First-principles data

KFeF6 (R-3m, rhombohedral) was studied in HSE, where its ρ_calc equals 2.906 g/cm³, its avg. NN distance rNN equals 1.893 Å, its lattice constant a equals 7.547 Å, its lattice parameter c equals 7.260 Å and its average nearest-neighbor distance at the 12-coordinate K site equals 2.960 Å. ordered ZnGe0.5Si0.5P2 (I-4, tetragonal) was studied in r²SCAN, where its ρ_calc equals 3.803 g/cm³, its avg. NN distance rNN equals 2.293 Å, its lattice constant a equals 5.412 Å, its lattice parameter c equals 10.60 Å and its average nearest-neighbor distance at the 4-coordinate P site equals 2.328 Å. Within r²SCAN, TiNbMo (Imma, orthorhombic) is found to have a ρ_calc of 7.415 g/cm³, an avg. NN distance rNN of 2.780 Å, a lattice constant a of 5.211 Å, a lattice parameter b of 5.449 Å, a lattice parameter c of 7.468 Å and an average nearest-neighbor distance at the 16-coordinate Ti site of 3.150 Å. ordered CdS0.2Se0.8 (R3m, rhombohedral) was studied in r²SCAN, where its ρ_calc equals 5.373 g/cm³, its avg. NN distance rNN equals 2.620 Å, its lattice constant a equals 4.300 Å, its lattice parameter c equals 52.70 Å and its average nearest-neighbor distance at the 4-coordinate Cd site equals 2.634 Å. Within r2SCAN+rVV10, Ge3Bi2SeTe5 (R3m, rhombohedral) is found to have a ρ_calc of 6.909 g/cm³, an avg. NN distance rNN of 2.903 Å, a lattice constant a of 4.193 Å, a lattice parameter c of 64.07 Å and an average nearest-neighbor distance at the 6-coordinate Bi site of 3.137 Å. Within r²SCAN, ordered Bi2AsSe1.5S0.5 (Cm, monoclinic) is found to have a ρ_calc of 7.371 g/cm³, an avg. NN distance rNN of 2.632 Å, a lattice constant a of 11.18 Å, a lattice parameter b of 4.142 Å, a lattice parameter c of 13.24 Å and a lattice parameter β (conventional cell) of 112.7 °. Within r²SCAN, CsAgI2 (P4/nmm) is found to have a ρ_calc of 4.740 g/cm³, an avg. NN distance rNN of 3.119 Å, a lattice constant a of 5.664 Å, a lattice parameter c of 10.80 Å and a mean radius of the first coordination shell around the iodine site of 2.973 Å. ordered Ta0.5Nb1.5CAs (P3m1, trigonal) was studied in r²SCAN, where its ρ_calc equals 9.173 g/cm³, its avg. NN distance rNN equals 2.337 Å, its lattice constant a equals 3.341 Å, its lattice parameter c equals 11.86 Å and its average nearest-neighbor distance at the 6-coordinate As site equals 2.672 Å. Within r²SCAN, Ti6N (Cmmm, orthorhombic) is found to have a ρ_calc of 4.725 g/cm³, an avg. NN distance rNN of 2.170 Å, a lattice constant a of 4.431 Å, a lattice parameter b of 8.244 Å, a lattice parameter c of 5.795 Å and an average nearest-neighbor distance at the 6-coordinate N site of 2.083 Å. Within r²SCAN, KRbLaBiSe4 (P2/m, monoclinic) is found to have a ρ_calc of 5.026 g/cm³, an avg. NN distance rNN of 3.100 Å, a lattice constant a of 7.588 Å, a lattice parameter b of 4.384 Å, a lattice parameter c of 8.228 Å and a lattice parameter β (conventional cell) of 107.9 °. Within r²SCAN, TiCuZn (P4mm, tetragonal) is found to have a ρ_calc of 7.011 g/cm³, an avg. NN distance rNN of 2.626 Å, a lattice constant a of 2.788 Å, a lattice parameter c of 10.78 Å and a mean radius of the first coordination shell around the copper site of 2.787 Å. Within r²SCAN, AgSbO2 (C2/c) is found to have a ρ_calc of 6.485 g/cm³, an avg. NN distance rNN of 2.023 Å, a lattice constant a of 7.811 Å, a lattice parameter c of 5.464 Å, a lattice parameter β (conventional cell) of 124.6 ° and an average nearest-neighbor distance at the 6-coordinate Ag site of 2.759 Å. Pt2AgZn (P4/mmm) was studied in r²SCAN, where its ρ_calc equals 15.43 g/cm³, its avg. NN distance rNN equals 2.683 Å, its lattice constant a equals 2.835 Å, its lattice parameter c equals 7.543 Å and its average nearest-neighbor distance at the 13-coordinate Pt site equals 2.830 Å. Within r²SCAN, ordered Al0.25Ga0.75O (C2, monoclinic) is found to have a ρ_calc of 4.714 g/cm³, an avg. NN distance rNN of 1.909 Å, a lattice constant a of 5.098 Å, a lattice parameter b of 8.245 Å, a lattice parameter c of 5.101 Å and a lattice parameter β (conventional cell) of 99.57 °. MnFeB2 (Imm2, orthorhombic) was studied in GGA-PBEsol, where its ρ_calc equals 6.662 g/cm³, its avg. NN distance rNN equals 1.860 Å, its lattice constant a equals 2.630 Å, its lattice parameter b equals 4.604 Å, its lattice parameter c equals 5.451 Å and its average nearest-neighbor distance at the 6-coordinate Mn site equals 2.047 Å. In3Al2Ga2SbAs6 (Cm, monoclinic) was studied in r²SCAN, where its ρ_calc equals 5.080 g/cm³, its avg. NN distance rNN equals 2.513 Å, its lattice constant a equals 18.28 Å, its lattice parameter b equals 4.184 Å, its lattice parameter c equals 10.21 Å and its lattice parameter β (conventional cell) equals 111.9 °. Pb3Ge2Si (P3m1, trigonal) was studied in r²SCAN, where its ρ_calc equals 7.035 g/cm³, its avg. NN distance rNN equals 2.718 Å, its lattice constant a equals 4.456 Å, its lattice parameter c equals 10.91 Å and its average nearest-neighbor distance at the 4-coordinate Pb site equals 2.729 Å. RbSrMgIn (F-43m, cubic) was studied in r²SCAN, where its ρ_calc equals 3.342 g/cm³, its avg. NN distance rNN equals 3.693 Å, its lattice constant a equals 8.529 Å and its average nearest-neighbor distance at the 8-coordinate Rb site equals 3.693 Å. Au2HgGeS2Te2 (C2, monoclinic) was studied in GGA-PBEsol, where its ρ_calc equals 7.487 g/cm³, its avg. NN distance rNN equals 2.405 Å, its lattice constant a equals 13.59 Å, its lattice parameter b equals 5.503 Å, its lattice parameter c equals 6.215 Å and its lattice parameter β (conventional cell) equals 109.7 °. Within r²SCAN, ordered Mg0.4Cd0.4Zn0.2Te (Imm2, orthorhombic) is found to have a ρ_calc of 4.875 g/cm³, an avg. NN distance rNN of 2.767 Å, a lattice constant a of 4.539 Å, a lattice parameter b of 4.545 Å, a lattice parameter c of 32.26 Å and an average nearest-neighbor distance at the 4-coordinate Te site of 2.786 Å. Within GGA-PBEsol, CsLi2P (R-3m, rhombohedral) is found to have a ρ_calc of 2.996 g/cm³, an avg. NN distance rNN of 2.705 Å, a lattice constant a of 4.333 Å, a lattice parameter c of 18.18 Å and an average nearest-neighbor distance at the 6-coordinate P site of 2.514 Å. Within r²SCAN, Zn3Ga (R-3m) is found to have a ρ_calc of 7.263 g/cm³, an avg. NN distance rNN of 2.661 Å, a lattice constant a of 2.897 Å, a lattice parameter c of 25.09 Å and an average nearest-neighbor distance at the 12-coordinate Ga site of 2.804 Å. Within HSE06+D3, Hf3SSe5 (P31m) is found to have a ρ_calc of 7.077 g/cm³, an avg. NN distance rNN of 2.601 Å, a lattice constant a of 6.432 Å, a lattice parameter c of 6.303 Å and a mean Hf–neighbor distance (6 nearest neighbors) of 2.638 Å. Within r²SCAN, ordered Fe2Ga2Si0.5Ge0.5 (C2/m, monoclinic) (remark: not the ground state) is found to have a ρ_calc of 6.990 g/cm³, an avg. NN distance rNN of 2.409 Å, a lattice constant a of 12.17 Å, a lattice parameter b of 4.091 Å, a lattice parameter c of 7.054 Å and a lattice parameter β (conventional cell) of 125.3 °.